Computed values

Compound  Symmetry  Case  Method  Remark  Result
ordered Hf0.5Zr0.5O2  Pc, no. 7  Al–F defect pair (Al_Hf–F_O), polar orthorhombic phase, Hf and Zr in alternate (001) planes, charge +1, spin 1/2, on the O site with 2 Hf and 1 Zr at a mean 2.11 Å, about C1 symmetry, nucleus: O with 2 Hf at 2.01 to 2.20 Å and 1 Zr at 2.16 Å, 2.72 Å from the atom with the most spin  r2SCAN on HSE06 geometries  a lower, rearranged state exists; in a test radical the isotropic part was over 25% off the all-electron value  Fermi contact hyperfine coupling a_iso of ¹⁷O -7.33 MHz; axial component of the ¹⁷O hyperfine tensor, (A∥ − A_iso)/2 -7.46 MHz
encounter complex in the gas-phase silyl-transfer reaction between CoCl2 and SiHCl3 yielding Co(SiCl3)Cl and HCl  -  spin-3/2 state  r2SCAN-D4//ωB97X-D3(BJ)  not checked against measurements  relative enthalpy at 298 K (vs. separated reactants) -27.9 kJ mol⁻¹
wz-CdSe (P6_3mc) with Cl substituting on 6.25% of the Se sites, 1.1×10²¹ cm⁻³  -  neutral dopant repeated periodically, cell clamped at the dopant-free r2SCAN+rVV10 lattice, SO coupling ignored  r2SCAN meta-GGA  not checked against measurements  Fermi energy measured from the bottom of the conduction band in the dopant-free host with as many added electrons and a uniform neutralizing background 1.508 eV
wurtzite cadmium sulfide  -  vanadium at the Cd position  HSE06 hybrid DFT  this method missed its lab check on levels  PL band width W(300 K) for hole capture by the 0 state 0.41 eV
F at the coincidence interface of Ru(0001) with two sheets of graphene  -  one solute atom per 0.82 nm², matched at 13:16 surface cells, rotated by 13.9°, graphene strained by -1% and -1%  r2SCAN+rVV10  the same calculation in r2SCAN missed its lab check; an idealized interface, with no sites tried inside the graphene  Rice-Wang strengthening potency per solute atom for solute remaining on graphene after fracture (negative for an embrittler) 0.81 eV; solute-induced change in the work of separation per unit area (solute on the graphene fracture surface) 0.16 J m⁻²
AlN (aluminum nitride)  -  N–N defect pair (N_i–N_i), charge -2, Cs symmetry, atom: the defect's N with the shorter distance to its nearest N, with 1 N and 4 Al as neighbours  r2SCAN meta-GGA  -  ωE (stiffest axis, all other atoms clamped) 895 cm-1; Einstein wavenumber along the intermediate principal axis (all other atoms fixed) 702 cm-1; lowest principal Einstein frequency of the atom with the rest of the lattice held fixed 336 cm-1
HfSiO4  I41/amd  Be on Si's site, with the pure elements as reservoirs  HSE06 hybrid DFT  not checked against measurements  formation energy with the Fermi level at midgap 2.32 eV; most stable charge state with the Fermi level at midgap -2 e; ΔEf(q = 0) with the Fermi energy at the VBM 6.63 eV; ΔEf(q = -1) with the Fermi energy at the VBM 7.86 eV; ΔEf(q = -2) with the Fermi energy at the VBM 9.57 eV
amorphous HfO2 with a surface fluorine density of 6.7 nm⁻²  -  Ta atom (bonded to 5 Cl, and to F of the surface) of intact adsorbed TaCl5, at a coverage of 0.84/nm²  r2SCAN on r2SCAN+rVV10 geometries  one small patch, and a learned potential made the glass; the surface is metastable, as it has a lower form  Bader charge on Ta in the ground state 2.60 e
V_O + N near the interface of a-La2O3 on a-SiO2  -  a-La2O3 side of interface 1, d = 1.8 Å  r2SCAN meta-GGA  one site in one model; a nearby site is lower; a lower state of another sort isn't counted; includes a wider rearrangement of the stack; not checked against measurements  N binding energy at fixed charge state q = +1 (free-atom reference, positive = bound) 4.85 eV
bixbyite In2O3  Ia-3  Mg on In's site next to Zr on In's site, in its lowest form at each charge  HSEsol  not checked against measurements  V_rel (q = 0) -5.0 Å^3; lowest (most negative or least positive) strain derivative of the formation energy among defect orientations, (001) biaxial tension, q = 0 49 meV/%; upper bound over defect orientations of the formation energy change per unit tensile biaxial strain in the (001) plane, defect charge 0 61 meV/%; strain derivative of the defect formation energy for uniaxial stress along [110] (tensile strain positive), charge state 0, minimum over defect orientations 12 meV/%; strain sensitivity of the defect formation energy under [110] uniaxial tensile stress, signed maximum over orientations (q = 0) 24 meV/%
SiCl4 adsorbed on Si-terminated IrSi(011) (axes b < a < c) precovered with 2.5 CH2CHCH2 per nm²  -  surface cell area 1.57 nm²  r2SCAN+rVV10//rev-vdW-DF2  the same calculation in rev-vdW-DF2 missed its lab check on clean surfaces  adsorption energy ΔE_ads (exothermic negative) -0.43 eV; ΔE_ads relative to the clean surface (positive = weaker adsorption) 0.09 eV
NbSi2  P6222  Rh on Nb's site, rich limits set by the pure elements or spontaneous vacancies, ignoring other compounds  optB86b-vdW on r2SCAN geometries  not checked against measurements  solution energy of Rh under Nb-rich conditions, relative to bulk Rh 0.97 eV; solution energy of Rh under Si-rich conditions, relative to bulk Rh -0.62 eV
gaseous HfCpH3  -  name: (cyclopentadienyl)trihydridohafnium  binary-encounter-Bethe (BEB) theory on G0W0 levels//ωB97X-D3(BJ)  not checked against measurements  total electron-impact ionization cross section at 70 eV 17.7 Å²; total electron-impact ionization cross section at 100 eV 17.0 Å²; total electron-impact ionization cross section at 200 eV 13.2 Å²; total electron-impact ionization cross section at 500 eV 7.62 Å²; total electron-impact ionization cross section at 1000 eV 4.60 Å²
amorphous phase of In-Ga-Zn-O with 5:1:6 cation stoichiometry  -  Zn atom (bonded to 4 O; 3.60 Å from the defect) at interstitial H (charge +1; as a hydroxyl; nearest metals In at 2.4 Å, Zn at 2.5 Å, In at 2.6 Å, In at 2.7 Å and In at 3.0 Å)  HSE06 on r2SCAN geometries  such values missed their lab check; a learned potential made the glass  ⁶⁷Zn quadrupolar coupling constant C_Q -23.7 MHz
CdTe (cadmium telluride)  F-43m, no. 216  under uniaxial tension along [211], all other stress components relaxed  r2SCAN meta-GGA  -  relative change in volume ΔV/V0 under 15% tensile strain 4.9 %; relative change in volume ΔV/V0 under 17.5% tensile strain 6.0 %; relative change in volume ΔV/V0 under 19% tensile strain 7.0 %; relative change in volume ΔV/V0 under 20% tensile strain 7.6 %; relative change in volume ΔV/V0 under 21.2% tensile strain 8.6 %; relative change in volume ΔV/V0 under 22.5% tensile strain 10.2 %
alpha-quartz silica  -  As–Ga defect pair (As_Si–Ga_Si), charge +1, spin 1/2, about C1 symmetry, nucleus: Ga with 4 O at 1.75 to 1.94 Å, part of the defect, 1.94 Å from the atom with the most spin  DD-PBE0 on HSE06 geometries  HSE06, which gave the structure, may spread the hole too far  atomic spin population (Voronoi partitioning) -0.006 electrons
a single Mg adatom at an A step (with a square microfacet) of Mg(0001)  -  -  r2SCAN+rVV10  this method missed its lab check on barriers  Ea for hopping along the step foot 0.248 eV; activation energy for hopping down over the step edge, starting at the upper edge 0.157 eV; step-descent barrier by exchange, from the upper step edge 0.003 eV
SiClI2 surface species on NiSi(010) with Ni and Si in the outermost layer (axis lengths b < a < c)  -  -  rev-vdW-DF2  -  net adsorbate charge (Bader partitioning of the electron density) -0.30 e; adsorption-induced work function change at a coverage of one adsorbate per 1.16 nm² -0.25 eV; largest harmonic frequency of the adsorbed species 511 cm-1
CH3OH* → CH3O* + H*, Rh(111), 2.5 Me-amd nm⁻² precoverage  -  1.57 nm² cell, Me-amd: N,N'-dimethylacetamidinate  RPBE//rev-vdW-DF2  not checked against measurements  ΔE of reaction with adsorbates at infinite separation 0.42 eV
near-interface O vacancy in Al2SiO5/GaN(0001)  -  1.1 Å into the amorphous Al2SiO5 from interface 2, the N face, (000-1), of GaN against Al2SiO5, total charge 0, reaction: among the atoms of the O vacancy + H2, a step that breaks Al-Si and H-H and forms Al-H, Al-H, Al-H, O-Si and Si-H  r2SCAN + harmonic transition-state theory  one path at one site in one model; a more direct path may be much lower; only H's modes are counted, with one too many at the saddle; no tunnelling; not checked against measurements  H/D KIE for the forward step at 125 °C 1.0; H/D KIE for the forward step at 400 °C 1.2; hydrogen-to-deuterium isotope effect on the backward reaction rate at 125 °C 1.0; hydrogen-to-deuterium isotope effect on the backward reaction rate at 400 °C 0.9
thermal ALD of Ni on Ni(111) from Ni(EtCp)2, then O3  -  doses: 10 Pa for 2 s then 100 Pa for 10 s, with 5 s purges  a mean-field microkinetic model on RPBE//rev-vdW-DF2 (worse than guessing on published processes)  this model missed its lab check; the growth of metal is probably false, as such processes give oxides; the model has no sink for the precursor's carbon, so any that stays limits growth; saturation is unsure, as dense layers rebuild the surface; no growth of Ni, with solid NiO favoured; that may be false, as this functional puts deposition too far uphill  net per-cycle Ni growth at 100 °C 0.00 atoms/nm²; net per-cycle Ni growth at 200 °C 0.00 atoms/nm²
V2AlC (vanadium aluminum carbide)  P6_3/mmc, no. 194  Bi at the vanadium position  optB86b-vdW on r2SCAN geometries  not checked against measurements  solution energy of Bi relative to bulk Bi and bulk V 6.22 eV
bare Al(111)  -  ordered monolayer of the phosphonic acid C12H24F3O3P (R-PO(OH)2 → RPO3H* + ½ H2, R = 12,12,12-trifluorododecyl)  BEEF-vdW on rev-vdW-DF2 geometries  this kind of calculation missed its lab check  most stable coverage by energy per molecule (among 3.63, 4.15 and 4.84) 3.63 molecules/nm²
Ti(OiPr)4 adsorbed on Si0.5Ge0.5(100)-(2×1), with one Cl on each dimer atom  -  coverage 0.41 per nm², reacted: split into TiC9H21O3Cl (with Cl from the surface, unbound) and C3H7O (on Si), 1 Ti-O bond opened  RPBE-D3//r2SCAN+rVV10  not checked against measurements; one random arrangement of the alloy; other products may be lower  reactive adsorption energy E_ads vs. gas-phase adsorbate (more negative = stronger binding) -0.70 eV